compound; space group; case; functional; result
Cd2V2O7; C2/m; -; r2SCAN; "mass density 4.71 g cm⁻³; formation energy ΔEcp relative to the most competing phases -41 meV atom⁻¹; crystal binding energy relative to isolated atoms 5.02 eV/atom"
AgMg2GaS4; I-42m; -; r2SCANh, of the electrons alone, at long wavelengths; "birefringence 0.054; optical index n 2.139"
NaTl; Fd-3m; -; r2SCAN; "mass density 7.19 g cm⁻³; formation energy ΔEcp relative to the most competing phases -16 meV atom⁻¹; crystal binding energy relative to isolated atoms 1.75 eV/atom; density of states at the Fermi energy 0.26 per eV per atom"
rhombohedral SrBON; No. 167; -; r2SCAN; "G-modulus 43 GPa; modulus of elasticity in tension 112 GPa"
orthorhombic ZrRhCu; No. 63; -; r2SCAN; "coherence length ξ of the defect-free superconductor calculated with the r2SCAN functional 1059 nm; intrinsic London penetration depth calculated with r²SCAN 60 nm; electron–phonon coupling constant times mean square phonon energy in r2SCAN 117 meV²; logarithmic average phonon frequency ω_log in r2SCAN 14.6 meV; depairing current density Jd of the defect-free crystal 2.65 MA/cm²"
tetragonal InAsS4; No. 82; -; r2SCAN+rVV10; incompressibility 23 GPa
HfTi2N2; Immm; -; r2SCAN+rVV10; "hyperbolic window width ΔE 0.00 eV; chroma 2; lightness in CIE L*a*b* colour space 76; colour coordinate a* 1; b* component in CIE L*a*b* color space -2; minimum principal-axis plasma energy ħω_p,min 2.91 eV"
tetragonal Zr2Sb; No. 139; (110) facet; r2SCAN; WF 3.7 eV
trigonal Zr2Te3; No. 163; -; r2SCAN; "second-highest principal plasma energy divided by the highest 1; α_sol (flat surface) 59 %; visible light transmittance of a film 10 nm thick 45 %; quasi-static Q_LSPR (−ε1/ε2) at 633 nm 0.00; reflectivity at 633 nm 38 %; difference in %R between polarizations (λ = 633 nm) 12 points"
monoclinic K3Cu8Te2S4; No. 12; -; r2SCAN+rVV10; "mass density 5.10 g cm⁻³; formation energy ΔEcp relative to the most competing phases 0 meV atom⁻¹; crystal binding energy relative to isolated atoms 3.70 eV/atom; density of states at the Fermi energy 0.27 per eV per atom"
monoclinic Ca4Cu2O7; No. 14; -; r2SCAN+U; "mass density 4.20 g cm⁻³; formation energy ΔEcp relative to the most competing phases 51 meV atom⁻¹"
tetragonal Ta5Mn3; No. 115; -; Meep, on r2SCAN; "WGP extinction ratio at 365 nm 30.9 dB; transmittance of the wire-grid polariser at a wavelength of 365 nm 67 %"